LAK on r2SCAN geometries predicts that BAs (F-43m) with O on 6.25% of the As sites (2.3×10²¹ cm⁻³) (periodic array of neutral dopants, at the undoped r2SCAN lattice, site symmetry mm2, no spin-orbit coupling) (remark: not checked against measurements; the valence band edge is ill-defined) has a shift on doping of the fourth-lowest level into which the valence band edge splits (majority spin) of 1.080 eV and a spectral weight of the fourth-lowest level into which the valence band edge splits (majority spin) of 15 %.